Computed values

According to ωB97M-V/SMD//B3LYP-D4 with no outer waters, [Ga(C3H2O4)(H2O)4]+ in water (octahedral, singlet, ligand bound by 2 carboxyl O; ligand, in any protonation state: malonate) has a smallest Ga–O_carboxyl WBI of 0.49, a Ga–O(ligand carboxyl) Wiberg bond order (max.) of 0.50, a lowest Ga–H2O bond order (Wiberg) of 0.37 and a highest Wiberg bond index (WBI) between Ga and a coordinated water molecule of 0.38.